Simulation summary

We ran DFT-r2SCAN on Sn4PdRh2 in C2/m, #12 and found that its elastic modulus c44 is 36.4 GPa, its elastic modulus c55 is 48.5 GPa, its elastic modulus c66 is 59.3 GPa, its elastic modulus c15 is -15.7 GPa, its elastic modulus c25 is -3.5 GPa and its elastic modulus c35 is -2.4 GPa.

We ran r²SCAN shifted to the HSE06 gap on ScRbS2 in R-3m, #166 and found that its refractive index in the long-wavelength limit is 2.24, its electronic dielectric constant is 5.01, its RI at 589 nm is 2.36, its long-wavelength Δn is 0.121, its birefringence (λ = 589 nm) is 0.161 and its Abbe value is 13.

We ran r²SCAN shifted to the HSE06 gap on CeSrSiO5 in C2/c, #15 and found that its refractive index in the long-wavelength limit is 1.84, its electronic dielectric constant is 3.38, its RI at 589 nm is 1.88, its long-wavelength Δn is 0.112, its birefringence (λ = 589 nm) is 0.122 and its Abbe value is 29.

We ran DFT-r2SCAN on Zn5Pd4La2 in Fmmm, #69 and found that its formation energy per atom is -0.7 eV per atom.

We ran DFT-r2SCAN on GaCuNi2 in Fm-3m, #225 and found that its N_3d(E_F) of Ni in states/(eV·Ni atom) is 0.80, its N_3d(E_F) of Cu in states/(eV·Cu atom) is 0.12, its N_4s(E_F) of Ga in states/(eV·Ga atom) is 0.045 and its N_4p(E_F) of Ga in states/(eV·Ga atom) is 0.40.

We ran DFT-r2SCAN on Ni4TiZrHfAs4 in Pm, #6 and found that its average partial charge on hafnium by Bader partitioning is 1.61 e, its average partial charge on zirconium by Bader partitioning is 1.61 e, its average partial charge on titanium by Bader partitioning is 1.46 e, its average partial charge on nickel by Bader partitioning is -0.19 e and its average partial charge on arsenic by Bader partitioning is -0.98 e.

We ran r²SCAN+U+rVV10 on Mn(OH)Cl in Pnma and found that its Mn 3d PDOS per atom integrated over occupied states is 5.2, its occupied Mn 3d band center relative to the valence band maximum is -2.43 eV, its O 2p PDOS per atom integrated over occupied states is 5.2, its occupied O 2p band center relative to the valence band maximum is -4.12 eV, its H 1s PDOS per atom integrated over occupied states is 0.3 and its occupied H 1s band center relative to the valence band maximum is -6.74 eV.

When rock-salt rubidium iodide in Fm-3m, #225 is calculated with r²SCAN+rVV10, the bulk modulus is 13 GPa. Experiment gives it a bulk modulus of 10.6 GPa (300 K).

When MgTi4Ir5 in P4/mmm is calculated with DFT-r2SCAN, the reflectance at 450 nm is 53 %, the reflectance at 550 nm is 52 %, the reflectance at 633 nm is 55 % and the reflectance at 650 nm is 56 %.

When V4Si2C in Pbam is calculated with DFT-r2SCAN, the formation energy per atom is -0.6 eV per atom.

We ran r²SCAN+U+rVV10 on FeLiCsCl4 in P-1, #2 and found that its electron effective mass along a is 7.8 m_e.

We ran DFT-r2SCAN on Au2Pd in I4/mmm, #139 and found that its volume per atom is 17 Å³/atom.